First-principles data

an isolated pair of neutral Fe and Co atoms, lowest electronic state found, classical scattering by the repulsive part of the potential, by centre-of-mass energy
functional: scalar-relativistic ωB97M-V
remark: not checked against measurements
σ$_{MT}$(E = 100 eV): 2.96 Å²
σ$_{MT}$(E = 300 eV): 1.88 Å²
σ$_{MT}$(E = 1000 eV): 1.03 Å²
σ$_{MT}$(E = 3000 eV): 0.550 Å²

intact O$_{2}$ molecule in the interstitial space of amorphous In–Ga–Zn oxide (In/Ga/Zn = 1/1/2)
functional: HISS
remark: a learned potential made the glass; not checked against measurements, and a related check on crystals missed
standard deviation of the defect transition level between charge states 0 and -2 across sites neighbouring voids: 0.27 eV
standard deviation of the defect transition level between charge states 0 and -1 across sites neighbouring voids: 0.25 eV
standard deviation of the defect transition level between charge states -1 and -2 across sites neighbouring voids: 0.48 eV

monoclinic ZrO2 (P21/c), interstitial N, charge 0, spin 1/2, about C1 symmetry, nucleus: N with 1 O at 1.38 Å and 3 Zr at 2.20 to 2.74 Å, part of the defect and with the most spin
functional: r2SCAN on HSE06 geometries
remark: this charge is never the stable one; in a test radical the isotropic part was over 25% off the all-electron value
¹⁴N isotropic hyperfine coupling constant: 44.9 MHz
axial part b of the ¹⁴N hyperfine interaction (A∥ = a$_{iso}$ + 2b): 37.2 MHz

dissociative attachment (e + As(SH) → SH⁻ + As, gas phase)
functional: PBE0-D3(BJ)//ωB97X-D3(BJ)
remark: not checked against measurements
thermochemical threshold E$_{th}$(0 K): 0.40 eV

tetragonal (P42/nmc) ZrO2 with Gd on 12.5% of the cation sites and compensating vacancies on 3.12% of the O sites, stress-free, one quasi-random Zr28Gd4O62 cell
functional: r2SCAN+rVV10
remark: this method missed its lab check; a more distorted form of the stress-free polar phase is lower
ΔE relative to the polar Pca2_1 phase: -54.9 meV per formula unit

OSG (SiCOH) with one methyl group per three Si atoms (modeled as Si$_{30}$C$_{10}$O$_{55}$H$_{30}$), reaction Si-O + H2O → Si-OH + H-O of one molecule with one Si-O bond, breaking one 1.62 Å bond, chosen for its low saddle-point energy, between an attacked Si with 4 O ligands and a leaving O linking 2 Si at an angle of 122°
functional: r2SCAN on r2SCAN+rVV10 geometries
remark: the same calculation in r2SCAN+rVV10 missed its lab check on reaction energies; the glass is a bond-switching model
reaction energy relative to the gas-phase molecule and the pristine glass (negative = exothermic): -0.15 eV

aqueous conversion of [Zn(NO3)(H2O)5]⁺ (octahedral, singlet, ligand bound by 1 O) to [Zn(NO3)(H2O)4]⁺ (trigonal bipyramidal, singlet, ligand bound by 1 O), balanced by liquid water; ligand, in any protonation state: nitrate
functional: r2SCAN-D4/SMD//B3LYP-D4 with no outer waters
remark: not checked against measurements
ΔG° at 25 °C: 13.0 kJ mol⁻¹

t-tellurium, Cu$_{\mathrm{i}}$ defect
functional: HSE06 + a hydrogenic model with r2SCAN's band mass
remark: an unsure finite-size correction; a lower state may be missing; spin-orbit coupling matters here, and is left out; less sure for a partly filled d or f shell; this method missed its lab check
(1+/0) CTL above the VBM: 0.72 eV
(1+/0) CTL below the CBM: 0.00 eV

tetragonal (P42/nmc) phase of HfO$_{2}$ doped with Mg on 3.12% of cation sites, with 1.56% of the O sites vacant for charge compensation, coherent with the (001) plane of the polar phase at +1% biaxial strain, in its own most stable orientation, one SQS supercell (Hf$_{31}$MgO$_{63}$)
functional: r²SCAN
remark: the same calculation in r2SCAN+rVV10 missed its lab check; the tetragonal cell is distorted, and is tetragonal only on average
energy relative to the polar o-phase (Pca2_1) film: 59.8 meV per formula unit

6-atom W cluster on α-SiO$_{2}$(101) (cristobalite) with a surface F density of 4.9 nm⁻², lowest-energy isomer identified, without surface reaction
functional: r2SCAN+rVV10
remark: this method missed its lab check; rests on an intact structure that is metastable against reacting with the surface
E$_{b}$ = [n E$_{adatom}$/slab − E$_{cluster}$/slab − (n − 1) E$_{slab}$]/n: 4.39 eV
energy to remove one atom from the cluster as an isolated adatom: 5.66 eV
excess energy per atom relative to the bulk metal: 3.70 eV
cluster binding energy per atom with respect to atoms in vacuum (> 0 if bound): 4.65 eV
fragmentation energy into adsorbed clusters of 3 and 3 atoms: 8.57 eV

SiClOCH$_{3}$(ads) → CH$_{3}$O(ads) + SiCl(ads) on TaSi$_{2}$(10$\bar{1}$2) with Si termination
functional: harmonic transition-state theory on r2SCAN+rVV10//rev-vdW-DF2
remark: the same calculation in rev-vdW-DF2 missed its lab check on barriers
log10 of the forward rate constant in s⁻¹ at 200 °C: 12.2
log10 of the forward rate constant in s⁻¹ at 300 °C: 12.3
log10 of the forward rate constant in s⁻¹ at 400 °C: 12.4
log10 of the reverse rate constant in s⁻¹ at 300 °C, per site at unit coverages: 7.2

gaseous RhF2Cl⁻, doublet, anion of: chlorodifluororhodium
functional: ωB97X-D3(BJ)
remark: a ground state's spin is unsure
vibrational zero-point energy: 0.120 eV

moly disilicide (I4/mmm), suspended (101)-oriented film, 0.59 nm in thickness,, atomic layers: 6, termination: Si on Mo (both surfaces), as-cut outer layer spacing: 0.99 Å, adsorbate: F (ordered, top surface), coverage: 7.4 atoms/nm²
functional: r²SCAN
separation of atomic planes 1 and 2 from the top after relaxation: 0.782 Å
separation of atomic planes 2 and 3 from the top after relaxation: 0.993 Å
separation of atomic planes 3 and 4 from the top after relaxation: 0.978 Å

CHF$_{3}$ adsorbed on monolayer MoS$_{2}$ (freestanding), molecular adsorption, coverage 0.72 nm⁻²
functional: r2SCAN+rVV10
remark: not checked against measurements
E$_{ad}$ (negative values indicate attraction to the surface): -0.19 eV

bare Al(111), intact adsorbed acetic acid, coverage 0.91 per nm²
functional: r2SCAN on r2SCAN+rVV10 geometries
Φ_(surface+adsorbate): 3.80 eV

a-InGaZnO$_{4}$ at a low density of 5.24 g/cm³, Zn atom (bonded to 4 O; 3.81 Å from the defect) at an O vacancy (charge 0; the missing O was bonded to 1 In, 1 Ga and 1 Zn; nearest metals In at 1.4 Å, Ga at 1.4 Å, Zn at 2.6 Å, Zn at 3.4 Å and Zn at 3.5 Å)
functional: LAK on r2SCAN geometries
remark: such values missed their lab check; a learned potential made the glass
C_Q(⁶⁷Zn): -24.9 MHz